At the r2SCAN + T-matrix and Boltzmann transport level, Ca incorporated on the Si sublattice in 4H-SiC in No. 186 (4H structure, k site of the Si sublattice, defect charge -2, 1e20 defects per cm³, phonon-carrier scattering excluded, isotropic average) (remark: this method missed its lab check on dopants that give free carriers) shows a lattice thermal conductivity κ_L at 300 K in the mass-only approximation for defect scattering of 371 W/(m·K).
According to r2SCAN+rVV10, MeCHO adsorbed on hydroxylated anatase TiO2(001), with 4.7 terminal OH per nm² (0.78 intact molecules per nm²) (remark: the real surface's reconstruction is left out; at best metastable, as a reacted form is lower in r2SCAN+rVV10) has a slab deformation energy of 0.39 eV, a deformation energy of the adsorbate of 0.03 eV, a ΔE_int of the deformed adsorbate and slab of -1.13 eV and an E_ads,nl (nonlocal dispersion part of the adsorption energy) of -0.22 eV.
At the scalar-relativistic Hartree-Fock level, an isolated neutral P–S atom pair (pair energy minus the sum of the isolated-atom energies, lowest state found) (remark: not checked against measurements) shows an interaction energy ΔE_int at 0.9 Å of 103.8 eV, an interaction energy ΔE_int at 1 Å of 69.72 eV, an interaction energy ΔE_int at 1.1 Å of 44.92 eV, an interaction energy ΔE_int at 1.2 Å of 27.35 eV, an interaction energy ΔE_int at 1.3 Å of 15.53 eV and an interaction energy ΔE_int at 1.4 Å of 7.904 eV.
According to r2SCAN, an O atom (bonded to 2 In, 1 Ga and 1 Zn; 3.96 Å from the defect) at an O vacancy (charge +2; the missing O was bonded to 1 In and 2 Ga; nearest metals Ga at 2.0 Å, In at 2.1 Å, Ga at 2.3 Å, Zn at 2.7 Å and In at 3.4 Å) in amorphous phase of In-Ga-Zn-O with 3:1:1 cation stoichiometry (remark: such values missed their lab check; a learned potential made the glass) has an oxygen-17 quadrupolar coupling C_Q of -2.46 MHz and a quadrupole asymmetry parameter η of 0.89.
At the r2SCAN level, an O atom (bonded to 2 In and 1 Zn; 3.34 Å from the defect) at interstitial H (charge -1; as H on metal; nearest metals Zn at 1.8 Å, In at 1.9 Å, Ga at 2.9 Å, Zn at 3.1 Å and In at 3.1 Å) in amorphous phase of In-Ga-Zn-O with 3:2:1 cation stoichiometry (remark: not checked against measurements; a learned potential made the glass; usually not the lowest form at this charge; without the cell's charged background, about 0.2 eV higher per unit of positive charge; with the core hole its sign may differ) shows an O 1s binding energy shift without final-state effects, relative to the O average in the defect-free film of -0.61 eV and an initial-state O 1s core-level binding energy shift relative to the same atom in the defect-free structure of 0.09 eV.
According to ωB97M-V//r2SCAN+rVV10, the reaction Zn(OCH3)2* → Zn vacancy + Zn(OCH3)2(g) at a top Zn atom (originally bonded to 5 F) on ZnF2(110) (1.65 nm² cell) (remark: not checked against measurements) has an E_des(etch product) of 4.55 eV.
At the r2SCAN+rVV10 level, single Mo atom on free-standing ML 1T-SnS2 with a top-bottom S vacancy pair at the shortest possible separation (remark: this method missed its lab check) shows a saddle-point energy for permeation relative to the free atom of -3.32 eV, an energy at the through-sheet saddle point with respect to bulk molybdenum of 2.67 eV and an energy of the penetration transition state referenced to the adatom on the pristine sheet of 0.43 eV.
At the HSE06-D3(BJ)//r2SCAN+rVV10 level, the etch step (*Ge)2Ge(OH)2 + H2O(g) → (*Ge)Ge(OH)3 + *GeH (H2O breaking the Ge-Ge back bond; once the site has reacted with 1 H2O) on Si0.5Ge0.5(100)-(2×1) with its dimer atoms each bearing one H (periodic surface cell, 1.22 nm² in area) (remark: not checked against measurements; one random arrangement of the alloy) shows a reactant adsorption energy before reaction (negative means binding) of -0.47 eV and a ΔE_rxn (separated reactants → product) of 0.30 eV.
According to CCSD(T)//ωB97X-D3(BJ), gaseous TiF2(OH) (name: difluoro(hydroxo)titanium) (remark: not checked against measurements) has an AIE of 8.64 eV and a vertical first electron affinity of 0.60 eV.
At the PBEsol level, interstitial O in a stack of monoclinic HfO2(001) between TiN(111) electrodes (1.3 Å from the electrode's outer plane at interface 2, 6.3×10¹³ per cm²) (remark: one site in one model; not checked against measurements) shows an E_f at the electrode's E_F (O2 molecule reference) of -5.47 eV.
According to r2SCAN-D4//ωB97X-D3(BJ), the gas-phase dissociation GeCl3(OPh) → GeCl3 + OPh (remark: not checked against measurements) has a bond cleavage energy at 0 K of 2.58 eV.
According to HSE06 on r2SCAN geometries, P-4m2 Si3Ge doped with 1.5×10²¹ cm⁻³ Bi (12.5% of the Ge sites) (ordered-alloy model without spin-orbit coupling, periodic arrangement of neutral dopant atoms, undoped bulk r2SCAN cell dimensions) (remark: not checked against measurements) has an E_F − E_C (rigid-band approximation, undoped host at the same electron concentration) of 0.540 eV and a g(E_F) of the undoped host in the rigid-band model at equal electron concentration of 6.8e+21 per eV per cm³.
At the one-shot HSE06 on r2SCAN+rVV10 orbitals and geometries level, an unsupported (011) nanosheet comprising 8 cationic layers of orthorhombic Pca21-HfO2 (c as the polar axis, O exchanged for F on the negative surface and F⁻ adsorbed on the positive surface, 3 of each per 1×2 cell of area 74 Å²) (remark: not checked against measurements) shows a relative energy of the parent bulk polymorph, referenced to bulk monoclinic P21/c of 71.9 meV per cation.
According to detailed balance with unit sticking on r2SCAN+rVV10//rev-vdW-DF2, HCHO adsorbed on the (131) surface of C54-phase TiSi2 with mixed Si/Ti termination (lattice parameters a < b < c) (remark: the same calculation in rev-vdW-DF2 missed its lab check on binding energies) has a log10 of the desorption rate constant in s⁻¹ at 200 °C of -8.1, a log10 of the desorption rate constant in s⁻¹ at 300 °C of -3.7 and a log10 of the desorption rate constant in s⁻¹ at 400 °C of -0.6.
At the PBEsol with a finer k-mesh on r2SCAN+rVV10 geometries level, a shorted capacitor of polar (Pca21) Hf0.5Zr0.5O2 (001) between W(110) electrodes (8 cation planes thick, ordered alloy, bcc W strained to fit the film, abrupt single-domain model, polarization counted from cubic fluorite, with 1 O added for each outermost cation at its top interface, polarized away from the top interface) (remark: the same calculation in HSE06 missed its lab check) shows a Φ_n (P pointing away from the interface) of 1.81 eV, a conduction-band offset from the electrode Fermi level (P toward the interface) of 1.65 eV, a p-type SBH (polarization away from the interface) of 2.23 eV and a φ_Bp at the interface where P points from the film into the electrode of 2.40 eV.
At the rev-vdW-DF2//r2SCAN+rVV10 level, SiH4 adsorbed on bare NiO(100) (coverage 0.73 per nm², intact) (remark: not checked against measurements; no Hubbard U) shows an adsorption energy, defined as E(adsorbate/surface) − E(surface) − E(free adsorbate) of -0.77 eV.
According to r2SCAN ΔSCF on r2SCAN+rVV10 geometries, an Al atom (in C2H6Al; bonded to 2 C, and to 2 F of the surface) of reacted AlMe3 (split into C2H6Al (on F) and CH3 (on Al)) on amorphous Al2O3 with 7.2 F per nm² (coverage 0.90 per nm²) (remark: not checked against measurements; one small patch, and a learned potential made the glass; the surface is metastable, as it has a lower form; other products may be lower) has a XPS chemical shift of Al 2p3/2 with respect to Al bound to 3 C in gaseous trimethylaluminium of 1.53 eV, an initial-state part of the Al 2p3/2 shift (relative to Al bonded to 3 C in gaseous AlMe3) of 2.13 eV and a final-state (screening) part of the Al 2p3/2 shift (relative to Al bonded to 3 C in gaseous AlMe3) of -0.60 eV.
At the HSE06 on r2SCAN geometries level, an In atom (bonded to 5 O; 2.11 Å from the defect) at an O vacancy (charge +2; the missing O was bonded to 2 In and 1 Ga; nearest metals In at 2.1 Å, In at 2.7 Å, Ga at 3.0 Å, Ga at 3.1 Å and Ga at 3.2 Å) in amorphous In-Ga oxide (In:Ga = 1:1) (remark: such values missed their lab check, which had only other elements; a learned potential made the glass; includes a lasting rearrangement of the glass) shows a QCC C_Q for In-115 of 297 MHz.
According to RPBE//rev-vdW-DF2, CN(ads) on Al3Sc(111), mixed Al–Sc termination (slab area 1.16 × 10⁻¹⁴ cm² per cell) (remark: not checked against measurements; the surface itself rearranges) has an integral formation energy per adsorbate at 0.9 nm⁻² coverage, vs. CH4(g), NH3(g) and H2(g) of 2.73 eV and an integral formation energy per adsorbate at 5.2 nm⁻² coverage, vs. CH4(g), NH3(g) and H2(g) of 2.88 eV.
According to r2SCAN, H interstitial in amorphous Ga-Zn-O (Ga:Zn = 1:1) (q = +1, O–H group with O–Ga = 1.89 Å, O–Zn = 2.01, 2.25 Å, H···O = 1.61 Å to the next O) (remark: a learned potential made the glass; this method's wavenumbers just missed their lab check) has a harmonic O–H bond-stretching wavenumber of 2834 cm⁻¹, a r(O–H) of 1.011 angstrom and a QTAIM charge of H of 0.63 e.
At the r2SCAN + SOC level, tetragonal ZrNi2Si2 in No. 139 (r2SCAN-relaxed structure) shows a ρλ along the a axis at constant λ of 11.7 ×10⁻¹⁶ Ω m², a ρ₀λ product along c (constant mean free path approximation) of 7.25 ×10⁻¹⁶ Ω m² and a constant-mean-free-path ρλ (harmonic mean over the three principal axes) of 9.71 ×10⁻¹⁶ Ω m².
At the LAK on r2SCAN geometries level, an O atom (bonded to 4 In at 2.20 to 2.30 Å) in amorphous In2O3 (defect-free, quenched sample 3) (remark: such values missed their lab check; a learned potential made the glass) shows an oxygen-17 quadrupolar coupling C_Q of 3.24 MHz.
According to HSE06, Pca2₁ HfO2 with 9.38% Ca on cation sites, compensated by vacancies on 4.69% of O sites (stress-free, one Hf29Ca3O61 SQS, monodomain, 1 = long axis, 3 = polarization direction with fluorite as the nonpolar reference) (remark: not checked against measurements; the polar phase is strongly distorted; a more distorted form of the stress-free polar phase is lower) has an e33 piezoelectric coefficient of -0.32 C/m2, an e31 piezoelectric coefficient of 0.23 C/m2, an e32 piezoelectric coefficient of -1.53 C/m2, an e15 piezoelectric coefficient of 0.23 C/m2 and an e24 piezoelectric coefficient of 0.45 C/m2.
According to r2SCAN on HSE06 geometries, H in an interstitial position next to C at a substitutional site in Si (charge 0, spin 1/2, about C3v symmetry, nucleus: Si with 4 Si at 2.31 to 2.35 Å, 2.31 Å from the atom with the most spin, mean of 3 alike) has a N↑ − N↓ in the atom's Voronoi cell of 0.013 electrons.
According to HSE06, F on O's site in amorphous Ga-Zn oxide (Ga:Zn = 1:5) (at an O site originally bonded to Zn at 1.96 Å, Zn at 2.00 Å, Zn at 2.02 Å, Zn at 2.03 Å, Fermi level at the conduction band minimum, against ½F2 and ½O2) (remark: a learned potential made the glass; not checked against measurements; one site in one model) has a defect formation energy, q = +1 of -0.45 eV.
At the PBEsol on HSE06 geometries level, a Ga-site vacancy next to Al incorporated on the Ga sublattice in GaN (charge -1, spin 1, about C1 symmetry, nucleus: Ga with 4 N at 1.92 to 1.96 Å, 1.92 Å from the atom with the most spin, the 3rd highest in isotropic coupling's size of 3 such) shows a C_Q(⁶⁹Ga) of 10.5 MHz and a N↑ − N↓ in the atom's Voronoi cell of -0.001 electrons.
According to HSE06 on r2SCAN geometries, an O atom (bonded to 1 In and 2 Ga; 2.97 Å from the defect) at an O vacancy (charge +2; the missing O was bonded to 1 In, 1 Ga and 1 Zn; nearest metals Ga at 2.1 Å, Zn at 2.1 Å, In at 2.5 Å, Ga at 3.0 Å and Zn at 3.4 Å) in amorphous InGaZnO4 (remark: such values missed their lab check; a learned potential made the glass) has an oxygen-17 quadrupolar coupling C_Q of 5.65 MHz.
At the HSE06 level, H interstitial near the amorphous Al2O3/amorphous InGa3Zn2O8 interface (distance to interface 1 = 0.6 Å, in a-InGa3Zn2O8, CN(O) = 1 at q = +1, CN(Ga) = 1 and CN(Zn) = 1 at q = -1) (remark: one site in one model; one charge is only metastable; its depth differs with its charge; this method missed its lab check) shows a (+1/-1) charge transition level above the VBM of amorphous InGa3Zn2O8 of 3.92 eV, an energy from the +1/-1 transition level up to the amorphous InGa3Zn2O8 CBM of -1.06 eV, a (+1/-1) charge transition level above the VBM of amorphous Al2O3 of 3.66 eV and an energy from the +1/-1 transition level up to the amorphous Al2O3 CBM of 1.78 eV.
According to B2GP-PLYP-D3(BJ)//ωB97X-D3(BJ), the gas-phase dissociation MnMe2 → MnMe + CH3 (remark: not checked against measurements; a ground state's spin is unsure) has a bond cleavage energy at 0 K of 2.70 eV.
According to rev-vdW-DF2, the reaction NH3* + Cl* → NH2* + HCl* on Mo(110) precovered with 5.3 Cl per nm² (1.12 nm² cell) (remark: not checked against measurements; the layer rearranges into a higher form than its reference, and a lower one may exist; an adsorbed state may be short-lived) has a reaction energy for separately adsorbed reactants and products of 1.33 eV.
According to r2SCAN, P at the coincidence interface of Cu(111) with Si-terminated 3C-SiC(111) (most stable site, one solute atom per 0.72 nm², matched at 13:9 surface cells, rotated by 13.9°, SiC strained by -1.4% and -1.4%) (remark: an idealized interface, with no sites tried inside the SiC) has a shortest P-Si distance from the solute of 2.32 angstrom, a shortest P-Cu distance from the solute of 2.51 angstrom, a QTAIM charge of the P solute of -0.96 e, a Hirshfeld magnetic moment of the P solute of 0.00 μ_B and a P solute Voronoi volume of 12.2 Å3.
At the transition-state theory on rev-vdW-DF2//r2SCAN+rVV10 level, tricarbonyl(2,3-dimethylbutadiene)ruthenium adsorbed on bare Ru(0001) (1.01 nm² cell, gas at 10 Pa) (remark: this method missed its lab check on desorption) shows a log10 of the equilibrium site occupancy (fraction of sites) by the intact molecule at 250 °C, neglecting reactions of 0.0.